Task: estimate the r²SCAN+rVV10 result for the reaction Hf(NMe2)4 → Hf(NMe2)3* + NMe2* (Hf(NMe2)4 = tetrakis(dimethylamido)hafnium) at a full inhibitor layer of benzotriazole (bound by benzotriazole → C6H5N3*; 1.9 per nm²) on bare Ru(0001) slab (slab cell with a surface area of 1.57 nm²) (remark: an unconfirmed saddle).
Answer: atoms-in-molecules (AIM) charge of the reacting Hf atom at the transition state 2.40 e and atoms-in-molecules (AIM) charge of the reacting N atom at the transition state -1.10 e

Task: estimate the r²SCAN+rVV10 result for the ligand transfer F* + Zn(CH3)2 → CH3* + ZnF(CH3), which hands CH3 to a top Hf atom (originally bonded to 5 F and 3 O) on surface-fluorinated monoclinic HfO$_2$($\bar{1}$11) (F coverage: 18.3 atoms/nm²) (A = 1.31 nm² per surface cell) (remark: the starting site has a lower form; the surface is metastable, as it has a lower form).
Answer: atomic charge of the reacting Hf atom at the transition state from Bader analysis 2.74 e, atomic charge of the reacting F atom at the transition state from Bader analysis -0.73 e, atomic charge of the reacting Zn atom at the transition state from Bader analysis 1.04 e and atomic charge of the reacting C atom at the transition state from Bader analysis -0.55 e